Simulation summary

According to HSE06, Mg18Pb11O40 [C2/m] has a theoretical E_gap of 1.89 eV.